Simulation summary

With HSE06 on r2SCAN geometries, we obtain for an O atom (bonded to 1 In, 1 Ga and 1 Zn; 3.49 Å from the defect) at interstitial H (charge +1; as a hydroxyl; nearest metals Ga at 2.4 Å, Ga at 2.6 Å, Zn at 2.7 Å, Zn at 2.9 Å and In at 3.2 Å) in InGaZnO4 (amorphous, low density, 4.75 g/cm³) (remark: such values missed their lab check; a learned potential made the glass) a quadrupole coupling C_Q of ¹⁷O of 4.35 MHz.